DFT results

Compound	Symmetry	Method	Result	experimental value
K4Pd2PoSe2S	Pmm2	vdW-DF-cx	D_calc 4.61 g cm⁻³; E_hull (compound itself excluded from the hull) 26 meV per atom	-
LiCuO2	C2/m	r²SCAN	D_calc 4.58 g cm⁻³; E_hull (compound itself excluded from the hull) 26 meV per atom; E_coh 4.04 eV atom⁻¹	-
CaGa2N2	P63/mmc	r²SCAN	D_calc 5.23 g cm⁻³; E_hull (compound itself excluded from the hull) 9 meV per atom; E_coh 4.24 eV atom⁻¹	-
tetragonal TlReO4	-	r2SCAN+rVV10	D_calc 7.18 g cm⁻³; E_hull (compound itself excluded from the hull) -154 meV per atom; E_coh 5.28 eV atom⁻¹	TlReO4 (phase not stated): density = 6.89 g/cm³
cobalt nickel gallium germanide (Co2NiGaGe2)	Cmmm	PBEsol	D_calc 8.03 g cm⁻³; E_hull (compound itself excluded from the hull) -2 meV per atom; N(EF) 0.38 per eV per atom	-
lutetium scandium gold antimonide (LuSc5Au6Sb8)	I-4	r²SCAN	D_calc 9.41 g cm⁻³; E_hull (compound itself excluded from the hull) 40 meV per atom; E_coh 3.97 eV atom⁻¹	-
silver chloride (AgCl)	P63/mmc	r²SCAN	D_calc 4.70 g cm⁻³; E_hull (compound itself excluded from the hull) 38 meV per atom; E_coh 2.69 eV atom⁻¹	AgCl (Fm-3m): density = 5.56 g/cm³ (single crystal, 293 K), cohesive energy = 127.2 kcal/mol (298 K)
ThPt15In2Sn2 intermetallic	P4/mmm	r²SCAN	D_calc 17.97 g cm⁻³; E_hull (compound itself excluded from the hull) 18 meV per atom; E_coh 5.68 eV atom⁻¹; N(EF) 0.41 per eV per atom	-